Calculated properties

According to DFT-r2SCAN, Hf3Zn2Al intermetallic (P4/mmm, no. 123) has a states at Fermi level with spin-orbit coupling of 0.55 per eV per atom and a cohesive energy with spin-orbit coupling of 4.36 eV/atom.

According to r²SCAN shifted to the HSE06 gap, RbK2DyV2O8 (P-3m1, no. 164) has a refractive index at 589 nm (across c) of 1.84 and a refractive index at 589 nm (along c) of 1.91.

At the DFT-r2SCAN level, NaEr(SO4)2 (P2_1/m, no. 11) shows an elastic constant (C11) of 96.9 GPa, an elastic constant (C12) of 22.8 GPa, an elastic constant (C13) of 16.7 GPa, an elastic constant (C22) of 161 GPa, an elastic constant (C23) of 28.2 GPa and an elastic constant (C33) of 49.2 GPa.

At the DFT-r2SCAN level, ScNb2Mn9 intermetallic (C2/m, no. 12) shows a states at the Fermi level of 0.63 per eV per atom.